| Formula | Theory | Remark | Work of separation [J/m²] |
|---|---|---|---|
| body-centered cubic Na(110) grown on chalcopyrite CuInTe2(110) | r2SCAN+rVV10 | this method failed a lab check: work of separation | 1.03 |